First-principles data

Task: estimate the DFT-r2SCAN result for D022 VAl3 (uniaxial [110] strain of +1.5%).
Answer: Fermi velocity averaged over the Fermi surface 2.224 10⁵ m/s, energy difference ΔE with respect to the unstrained lattice 3.038 meV/atom and axial stress under uniaxial loading (tensile positive) 4.393 GPa